Computed values

According to r²SCAN, MgBi2Ba3O9 (P63/mmc) has a mean atomic volume of 15.3 Å³/atom.

At the r²SCAN level, Sc7O6N2 (Fm-3m) shows a bulk modulus of 179 GPa.